Relaxed structures from a DFT study of N on O's site in Si2N2O (Cmc21)

They can include metastable forms, forms that only their symmetry keeps from distorting, and reference structures, such as a clean host or a free molecule. Many lattices were held, and may come from another functional. Learned potentials proposed many of the starting structures, and made any amorphous part.

A supercell with the defect (33 N, 15 O and 32 Si atoms, charge +1, net moment 2 μB), relaxed in r2SCAN:
80
Lattice="8.8847 5.501 0 4.4423 -8.2515 4.8559 4.4423 2.7505 -9.7118" pbc="T T T"
Si 7.322 -0.827 -7.281
Si 6.013 1.913 -7.284
Si 11.75 1.919 -7.291
Si 10.452 4.668 -7.282
O 4.445 1.58 -7.024
O 8.884 4.335 -7.016
N 6.957 0.686 -6.533
N 10.818 0.686 -6.533
N 6.376 3.432 -6.538
N 11.391 3.432 -6.535
N 15.268 3.441 -6.529
N 10.819 6.185 -6.535
Si 6.028 -1.916 -4.853
Si 11.752 -1.915 -4.853
Si 7.325 0.83 -4.859
Si 10.453 0.83 -4.859
Si 5.988 3.557 -4.875
Si 11.784 3.558 -4.874
Si 10.454 6.337 -4.867
Si 16.195 0.83 -4.843
O 8.886 -4.334 -4.648
O 13.323 -1.579 -4.597
O 8.889 1.184 -4.598
O 13.34 3.912 -4.602
N 6.387 -3.431 -4.101
N 11.392 -3.433 -4.101
N 6.96 -0.681 -4.103
N 10.814 -0.682 -4.105
N 15.841 -0.69 -4.105
N 6.38 2.065 -4.106
N 11.399 2.063 -4.106
N 10.877 4.826 -4.106
Si 6.02 -3.577 -2.427
Si 11.76 -3.579 -2.425
Si 7.32 -0.831 -2.427
Si 10.45 -0.829 -2.431
Si 16.205 -0.832 -2.426
Si 6.006 1.897 -2.437
Si 11.773 1.896 -2.436
Si 10.581 4.688 -2.433
O 8.886 -1.166 -2.162
O 4.435 1.579 -2.189
O 13.338 1.575 -2.174
N 8.883 4.429 -2.247
N 6.951 -4.819 -1.68
N 6.378 -2.065 -1.678
N 11.389 -2.065 -1.678
N 1.975 0.685 -1.663
N 6.949 0.684 -1.675
N 10.823 0.684 -1.677
N 6.355 3.418 -1.666
N 11.412 3.418 -1.668
Si 7.3 -4.665 -0.006
Si 2.882 -1.926 0.021
Si 6.014 -1.918 -0.004
Si 11.747 -1.911 -0.01
Si 1.577 0.83 0.015
Si 7.315 0.827 0.001
Si 10.454 0.836 -0.004
Si 6.003 3.573 0.024
O 8.885 1.172 0.248
O 8.873 -4.349 0.257
O 4.445 -1.572 0.251
O 13.322 -1.638 0.261
N 6.372 -3.431 0.75
N 1.929 -0.69 0.749
N 6.951 -0.685 0.748
N 6.927 -6.177 0.753
N 11.331 -3.425 0.751
N 10.826 -0.677 0.753
N 6.375 2.061 0.756
N 11.394 2.064 0.755
Si 7.319 -6.302 2.421
Si 6.009 -3.574 2.426
Si 11.627 -3.563 2.425
Si 10.439 -0.8 2.423
O 4.445 -3.922 2.685
O 8.881 -1.16 2.678
N 6.95 -4.808 3.182
N 11.346 -2.066 3.193

A supercell with the defect (33 N, 15 O and 32 Si atoms, charge +1, net moment 2 μB), relaxed in HSE06:
80
Lattice="8.8847 5.501 0 4.4423 -8.2515 4.8559 4.4423 2.7505 -9.7118" pbc="T T T"
Si 7.319 -0.825 -7.279
Si 6.014 1.915 -7.283
Si 11.748 1.92 -7.289
Si 10.453 4.669 -7.279
O 4.444 1.595 -7.039
O 8.883 4.35 -7.029
N 6.946 0.683 -6.528
N 10.829 0.684 -6.528
N 6.385 3.429 -6.535
N 11.38 3.428 -6.531
N 15.278 3.439 -6.523
N 10.827 6.182 -6.53
Si 11.75 -1.917 -4.851
Si 7.323 0.828 -4.857
Si 10.455 0.828 -4.857
Si 5.99 3.555 -4.876
Si 11.781 3.556 -4.874
Si 10.456 6.337 -4.865
Si 6.029 -1.918 -4.85
Si 16.19 0.828 -4.84
O 8.886 -4.363 -4.662
O 13.323 -1.599 -4.608
O 8.889 1.165 -4.605
O 13.339 3.894 -4.609
N 6.399 -3.427 -4.095
N 11.379 -3.428 -4.095
N 6.948 -0.677 -4.097
N 10.827 -0.678 -4.099
N 15.829 -0.687 -4.101
N 6.391 2.069 -4.101
N 11.386 2.068 -4.1
N 10.88 4.827 -4.106
Si 6.022 -3.576 -2.425
Si 11.757 -3.577 -2.424
Si 7.318 -0.829 -2.425
Si 10.452 -0.828 -2.429
Si 16.202 -0.83 -2.424
Si 6.008 1.896 -2.436
Si 11.771 1.895 -2.435
Si 10.632 4.698 -2.437
N 8.884 4.451 -2.279
O 8.886 -1.149 -2.175
O 4.436 1.598 -2.198
O 13.337 1.593 -2.186
N 6.941 -4.822 -1.675
N 6.389 -2.068 -1.673
N 11.379 -2.068 -1.672
N 1.982 0.686 -1.661
N 6.938 0.679 -1.67
N 10.834 0.679 -1.672
N 6.373 3.41 -1.657
N 11.396 3.41 -1.659
Si 7.299 -4.668 -0.004
Si 2.883 -1.93 0.025
Si 6.018 -1.921 -0.002
Si 11.745 -1.912 -0.008
Si 1.581 0.829 0.017
Si 7.314 0.824 0.003
Si 10.456 0.833 -0.002
Si 6.004 3.568 0.029
O 8.873 -4.367 0.249
O 4.447 -1.591 0.243
O 8.886 1.158 0.236
O 13.322 -1.653 0.259
N 6.918 -6.174 0.758
N 6.384 -3.428 0.755
N 11.328 -3.425 0.75
N 1.941 -0.687 0.752
N 6.942 -0.682 0.753
N 10.834 -0.674 0.758
N 6.387 2.063 0.762
N 11.383 2.067 0.761
Si 7.318 -6.295 2.42
Si 6.011 -3.57 2.427
Si 11.578 -3.553 2.42
Si 10.44 -0.794 2.424
O 4.444 -3.903 2.675
O 8.881 -1.143 2.67
N 6.939 -4.809 3.187
N 11.34 -2.064 3.196

A supercell with the defect (33 N, 15 O and 32 Si atoms, charge +1, net moment 2 μB), relaxed in PBEsol:
80
Lattice="8.8847 5.501 0 4.4423 -8.2515 4.8559 4.4423 2.7505 -9.7118" pbc="T T T"
Si 7.329 -0.832 -7.286
Si 6.006 1.907 -7.286
Si 11.755 1.915 -7.294
Si 10.446 4.663 -7.285
O 4.444 1.541 -7.001
O 8.883 4.294 -6.997
N 6.976 0.69 -6.542
N 10.802 0.69 -6.542
N 6.357 3.435 -6.547
N 11.408 3.436 -6.543
N 15.252 3.445 -6.539
N 10.797 6.189 -6.545
Si 6.027 -1.909 -4.857
Si 11.758 -1.91 -4.856
Si 7.333 0.838 -4.862
Si 10.45 0.837 -4.862
Si 5.982 3.564 -4.876
Si 11.791 3.566 -4.875
Si 10.449 6.339 -4.869
Si 16.201 0.834 -4.848
O 8.885 -4.286 -4.627
O 13.323 -1.543 -4.571
O 8.891 1.223 -4.579
O 13.343 3.949 -4.582
N 6.369 -3.434 -4.111
N 11.41 -3.437 -4.11
N 6.982 -0.683 -4.113
N 10.796 -0.685 -4.115
N 15.86 -0.693 -4.114
N 6.363 2.062 -4.116
N 11.42 2.06 -4.115
N 10.87 4.827 -4.111
Si 6.014 -3.583 -2.431
Si 11.764 -3.585 -2.428
Si 7.326 -0.836 -2.43
Si 10.445 -0.835 -2.434
Si 16.208 -0.839 -2.429
Si 6.002 1.892 -2.44
Si 11.779 1.893 -2.438
Si 10.545 4.675 -2.431
O 4.435 1.536 -2.175
O 13.339 1.535 -2.154
N 8.881 4.4 -2.211
O 8.887 -1.204 -2.141
N 6.97 -4.815 -1.69
N 6.359 -2.061 -1.689
N 11.409 -2.061 -1.689
N 1.962 0.685 -1.669
N 6.968 0.687 -1.684
N 10.805 0.687 -1.687
N 6.333 3.42 -1.675
N 11.432 3.42 -1.678
Si 7.302 -4.659 -0.01
Si 2.886 -1.918 0.014
Si 6.007 -1.91 -0.009
Si 11.75 -1.909 -0.012
Si 1.568 0.835 0.01
Si 7.322 0.835 -0.003
Si 10.45 0.844 -0.009
Si 5.999 3.579 0.018
O 8.87 -4.316 0.28
O 13.321 -1.612 0.287
O 4.444 -1.531 0.273
O 8.886 1.207 0.273
N 6.939 -6.178 0.745
N 6.352 -3.432 0.74
N 11.338 -3.424 0.745
N 1.907 -0.693 0.74
N 6.967 -0.686 0.738
N 10.811 -0.678 0.743
N 6.358 2.058 0.747
N 11.414 2.062 0.745
Si 7.324 -6.31 2.418
Si 6.006 -3.58 2.423
Si 11.659 -3.576 2.426
Si 10.434 -0.807 2.419
O 4.447 -3.959 2.706
O 8.88 -1.194 2.695
N 6.972 -4.804 3.172
N 11.355 -2.066 3.186

A supercell with the defect (33 N, 15 O and 32 Si atoms, charge +1, net moment 2 μB), relaxed in RPBE:
80
Lattice="8.8847 5.501 0 4.4423 -8.2515 4.8559 4.4423 2.7505 -9.7118" pbc="T T T"
Si 7.335 -0.844 -7.286
Si 6.001 1.896 -7.287
Si 11.759 1.904 -7.295
Si 10.44 4.653 -7.285
O 4.445 1.487 -6.984
O 8.884 4.245 -6.975
N 7.004 0.693 -6.552
N 10.772 0.694 -6.552
N 6.33 3.439 -6.558
N 11.435 3.44 -6.553
N 10.771 6.194 -6.554
N 15.223 3.45 -6.548
Si 6.019 -1.9 -4.857
Si 11.765 -1.899 -4.857
Si 7.339 0.846 -4.863
Si 10.442 0.846 -4.862
Si 5.975 3.573 -4.879
Si 11.798 3.574 -4.877
Si 10.444 6.351 -4.87
Si 16.207 0.843 -4.848
O 8.886 -4.237 -4.613
O 13.324 -1.489 -4.556
O 8.89 1.275 -4.56
O 13.342 4 -4.564
N 11.438 -3.441 -4.119
N 7.008 -0.688 -4.122
N 10.769 -0.69 -4.124
N 15.889 -0.699 -4.123
N 6.336 2.057 -4.126
N 11.446 2.055 -4.124
N 15.228 2.062 -4.12
N 10.843 4.823 -4.12
Si 6.008 -3.594 -2.431
Si 11.771 -3.594 -2.428
Si 7.331 -0.846 -2.431
Si 10.438 -0.845 -2.435
Si 16.217 -0.849 -2.429
Si 5.996 1.883 -2.442
Si 11.785 1.881 -2.44
Si 10.55 4.669 -2.434
O 4.436 1.486 -2.157
N 8.883 4.349 -2.205
O 8.886 -1.258 -2.125
O 13.339 1.479 -2.139
N 6.999 -4.81 -1.7
N 6.331 -2.057 -1.698
N 11.435 -2.057 -1.697
N 1.939 0.689 -1.678
N 6.994 0.691 -1.694
N 10.777 0.692 -1.696
N 6.309 3.424 -1.683
N 11.458 3.423 -1.685
Si 7.31 -4.648 -0.011
Si 2.893 -1.91 0.015
Si 6 -1.901 -0.009
Si 11.756 -1.897 -0.013
Si 1.565 0.845 0.01
Si 7.326 0.844 -0.004
Si 10.441 0.854 -0.009
Si 5.992 3.588 0.019
O 8.872 -4.261 0.296
O 13.322 -1.553 0.305
O 4.444 -1.48 0.291
O 8.884 1.262 0.287
N 6.968 -6.181 0.736
N 6.325 -3.437 0.73
N 11.366 -3.429 0.736
N 1.881 -0.698 0.731
N 6.994 -0.692 0.729
N 10.782 -0.682 0.735
N 6.329 2.053 0.738
N 11.439 2.057 0.737
Si 7.333 -6.317 2.416
Si 5.998 -3.59 2.421
Si 11.658 -3.582 2.424
Si 10.425 -0.816 2.418
O 4.446 -4.015 2.721
O 8.879 -1.248 2.713
N 6.999 -4.798 3.163
N 11.381 -2.062 3.178
